Calculated properties

## La2YO3 in P-3m1
BEEF-vdW results
DOS within ~0.4 eV of EF: 0.446 states/eV per atom

## PdAl in P2_13, W_Pd defect, 1 in 16
OFR2 results
DOS within ~0.4 eV of EF: 0.341 states/eV per atom

## VSb3Se8 in R-3m
r2SCAN+D3(BJ) results
DOS within ~0.4 eV of EF: 0.304 states/eV per atom
spin polarisation in the vicinity of the Fermi level: 10.77 %
highest spin moment of any atom: 1.835 Bohr magnetons

## La2AsSe in Pmmn, Sb_As defect, 1 in 8
PBEsol results
DOS within ~0.4 eV of EF: 0.402 states/eV per atom

## ordered Sn0.25Ge0.75 in I-42d
r2SCAN+SOC results
DOS within ~0.4 eV of EF: 0.031 states/eV per atom

## delta′-Ti2N, Si_Ti defect, 12.5% Si
LDA results
DOS within ~0.4 eV of EF: 0.524 states/eV per atom

## MgLa2Y in I-4m2
PBEsol results
DOS within ~0.4 eV of EF: 1.444 states/eV per atom

## D0c Pt3Al, Cr_Al defect, 1 in 8
r2SCAN+rVV10 results
DOS within ~0.4 eV of EF: 0.624 states/eV per atom
spin polarisation in the vicinity of the Fermi level: 15.54 %
highest spin moment of any atom: 2.981 Bohr magnetons

## La3Pt2In3 in P-62m, Ca_La defect, 1 in 9
SCAN+rVV10 results
DOS within ~0.4 eV of EF: 0.582 states/eV per atom

## L12 Pt3In in Pm-3m, Sb substituting for In, 1 in 8
PBEsol results
DOS within ~0.4 eV of EF: 0.623 states/eV per atom

## SrMgZnGe2 in I-4m2, Va_Mg^{×} defect, 25-atom cell
r2SCAN results
DOS within ~0.4 eV of EF: 0.225 states/eV per atom

## Sc2Pt9Ni in P4/mmm, Ag_Pt defect (site 1 of 4), 1 in 18
r2SCAN results
DOS within ~0.4 eV of EF: 0.741 states/eV per atom
spin polarisation in the vicinity of the Fermi level: -8.08 %

## Lu4NiGa12 in Im-3m
BLYP results
remark: doubtful
DOS within ~0.4 eV of EF: 0.235 states/eV per atom

## Ta2CN in P-3m1, Va_Ta^{×} defect (next to 3 C and 3 N), 32-atom cell
PBEsol results
DOS within ~0.4 eV of EF: 0.434 states/eV per atom

## Zr2VAl3 in R-3m
PBEsol results
DOS within ~0.4 eV of EF: 0.900 states/eV per atom

## LaAuBi2 in P4/nmm
HSE06 results
DOS within ~0.4 eV of EF: 0.296 states/eV per atom